Computed values

1. cubic boron nitride [F$\bar{4}$3m, #216], In-for-B substitution, uncharged: hybrid DFT (HSE06) (remark: from a small supercell, whose images affect the defect strongly) In–N distance to the 4 nearest N neighbors 1.90 Å, In–N stretching force constant for the 4 nearest N neighbors 27.9 eV/Å²